Calculated properties

O interstitial in the (113) twin boundary of TiSi₂ with the C54 structure, one impurity atom per 0.72 nm², a being the shortest cell edge and c the longest; PBEsol (remark: not checked against measurements; the fracture surfaces are metastable); ΔW_sep per solute atom (Rice-Wang), solute at the most stable site of either fracture surface, negative for embrittlement: -1.59 eV